Calculated properties

| Crystal | Space group | Case | Theory | Ionisation energy [eV] |
|---|---|---|---|---|
| tetragonal Pb$_{5}$S$_{3}$Se$_{2}$(110) slab | I4/mmm | film thickness 9.0 Å | DFT-HSE06 | 4.7 |